{"compound": "CuAl2-type FeGe₂", "system": "[001] axis strained uniaxially by +0.75%", "method": "r²SCAN", "R(589 nm) [%]": 54.55, "optical constant n at 589 nm": 3.911, "imaginary part of the refractive index at 589 nm": 3.209, "optical constant n at 193 nm": 1.250, "imaginary part of the refractive index at 193 nm": 3.010}
{"compound": "Cu₂FeMgN", "space_group": "P4/mmm, No. 123", "method": "GGA-PBEsol", "R(589 nm) [%]": 43.88, "optical constant n at 589 nm": 2.406, "imaginary part of the refractive index at 589 nm": 2.355, "optical constant n at 193 nm": 1.410, "imaginary part of the refractive index at 193 nm": 1.722}